crystal; symmetry; case; theory; result
monoclinic Rh4Ge3Sb; Pm, no. 6; -; r2SCAN; "surface energy of the most stable facet and termination 1.26 J/m2; Φ (lowest-energy face, lowest-energy termination) 4.84 eV"
La36Mo5TeO72; P-1; -; r2SCAN; E_form -3.41 eV/atom
rhombohedral Mo6LiS8; R-3, no. 148; -; r2SCAN; bulk modulus 71 GPa
LaMgGa; P-62m; -; HSEsol; "mass per unit volume 5.16 g/cm³; energy relative to competing phases -52 meV per atom"
hexagonal Ga2Mn6ScGe4 (0001); P-6m2, no. 187; -; r2SCAN; surface formation energy 1.29 J/m2
monoclinic MoBa3O6; P2_1/c, no. 14; no spin; r2SCAN; "mass per unit volume 6.20 g/cm³; cohesion energy 5.70 eV/atom"
orthorhombic Al20BiGd11O48; F222, no. 22; -; r2SCAN; "modulus of elasticity in shear 107 GPa; Young's modulus of elasticity 269 GPa"
orthorhombic Pd3Nb2Se8; Pbam, no. 55; -; GLLB-SC; theoretical offset of the lowest direct bandgap above the fundamental bandgap with the GLLB-SC functional 0.08 eV
rhombohedral CuGeAsTe; R3m, no. 160; neutral V_{Te}, Te-rich; r2SCAN; defect formation enthalpy ΔHf 1.75 eV
rhombohedral GaZnAsS; R3m, no. 160; Li_{Zn}; derived from HSE06 and from a hydrogen-like model (on r2SCAN's band mass); impurity acceptor level depth, measured from the closest band edge 0.04 eV
tetragonal Zn11Rh18B8; P4/mbm, no. 127; -; r2SCAN; bulk modulus 216 GPa
Ni2CuIn; I4/mmm; (213) surface, no spin; r2SCAN; surface formation energy 1.64 J/m2
rhombohedral Pt11SeS24; R-3, no. 148; no spin; rev-vdW-DF2; E_form -0.36 eV/atom
orthorhombic Ag2Pd3Ba (221); Cmmm, no. 65; -; r2SCAN; surface formation energy 1.03 J/m2
orthorhombic Ba3SiS5 (201); Pnma, no. 62; -; r2SCAN; surface formation energy 0.48 J/m2
LuTa3O9; Pnma; -; r2SCAN; "modulus of elasticity in shear 109 GPa; Young's modulus of elasticity 272 GPa"